Calculated properties

When the reaction O-H* + MoCl5 → O-MoCl4* + HCl at a full inhibitor layer of pyrrole (bound by pyrrole + OH* → C4H4N* + H2O; 2.7 per nm²), less one molecule per cell, on amorphous Al₂O₃ with 7.2 OH/nm² (1.11 nm² cell) is calculated with r2SCAN+rVV10 (remark: an unconfirmed saddle; one patch of a glass that a learned potential made; the slab has a lower form), the transition-state Bader charge of the reacting O atom is -1.32 e, the transition-state Bader charge of the reacting H atom is 0.46 e, the transition-state Bader charge of the reacting Mo atom is 2.07 e and the transition-state Bader charge of the reacting Cl atom is -0.47 e.
We ran r2SCAN+rVV10 on the reaction Ru(tmm)(CO)3 → Ru(tmm)(CO)2* + CO (Ru(tmm)(CO)3 = tricarbonyl(trimethylenemethane)ruthenium) at a full inhibitor layer of butanoic acid (bound by nPrCOOH + OH* → C4H7O2* + H2O; 3.4 per nm²) on amorphous SiO₂ with 4.1 OH/nm² (1.45 nm² cell) (remark: an unconfirmed saddle; one patch of a glass that a learned potential made; the slab has a lower form) and found that its transition-state Bader charge of the reacting O atom is -1.67 e, its transition-state Bader charge of the reacting Ru atom is 0.85 e and its transition-state Bader charge of the reacting C atom is 1.18 e.
We ran r2SCAN+rVV10 on the reaction O-H* + MoOCl4 → O-MoOCl3* + HCl on amorphous TiO₂ with 4.1 OH/nm² (1.46 nm² cell) (remark: one patch of a glass that a learned potential made) and found that its transition-state Bader charge of the reacting O atom is -1.07 e, its transition-state Bader charge of the reacting H atom is 0.53 e, its transition-state Bader charge of the reacting Mo atom is 2.52 e and its transition-state Bader charge of the reacting Cl atom is -0.56 e.
When the reaction MoO2Cl2 → MoOCl2* + O* at a full inhibitor layer of hexafluoroacetylacetone (enol) (bound by Hhfac → C5HO2F6* + ½ H2; 2.6 per nm²) on bare Mo(110) surface (1.54 nm² cell) is calculated with r2SCAN+rVV10 (remark: other bonds change too; the inhibitors move aside, over an unknown barrier), the transition-state Bader charge of the reacting O atom is -1.12 e.
We ran r2SCAN+rVV10 on the reaction [C2H3O2]* + Ru(tmm)(CO)3 → [C2H3O2]Ru(tmm)(CO)2* + CO (Ru(tmm)(CO)3 = tricarbonyl(trimethylenemethane)ruthenium) at a full inhibitor layer of acetic acid (bound by AcOH + OH* → C2H3O2* + H2O; 6.7 per nm²), less one molecule per cell, on amorphous HfO₂ with 6.7 OH/nm² (1.19 nm² cell) (remark: an unconfirmed saddle; one patch of a glass that a learned potential made) and found that its transition-state Bader charge of the reacting O atom is -1.24 e, its transition-state Bader charge of the reacting Ru atom is 0.90 e and its transition-state Bader charge of the reacting C atom is 1.17 e.
When the reaction OH* + EtSH → SEt* + H2O (surface group's replacement) on hydroxylated bixbyite In2O3(111), with 3.4 bridging OH per nm² (1.78 nm² cell) is calculated with r2SCAN+rVV10 (remark: the saddle covers only a later part of the step), the transition-state Bader charge of the reacting O atom is -1.24 e, the transition-state Bader charge of the reacting S atom is -0.60 e and the transition-state Bader charge of the reacting H atom is 0.59 e.
We ran r2SCAN+rVV10 on the reaction O-H* + ZrCp(NMe2)3 → O-Zr(C5H5)(NMe2)2* + HNMe2 (first ligand exchange) on hydroxylated wurtzite ZnO(0001) surface with a bridging OH density of 5.6 nm⁻² (1.08 nm² cell) (remark: other bonds change too; the polar slab has an unscreened field) and found that its transition-state Bader charge of the reacting O atom is -1.27 e, its transition-state Bader charge of the reacting H atom is 0.57 e, its transition-state Bader charge of the reacting Zr atom is 2.43 e and its transition-state Bader charge of the reacting N atom is -1.21 e.
We ran r2SCAN+rVV10 on the reaction RuO4 → RuO3* + O* at a full inhibitor layer of ethanethiol (bound by EtSH → C2H5S* + ½ H2; 6.3 per nm²), less one molecule per cell, on bare Ru(0001) (1.57 nm² cell) (remark: an unconfirmed saddle; the inhibitors move aside, over an unknown barrier) and found that its transition-state Bader charge of the reacting O atom is -0.89 e.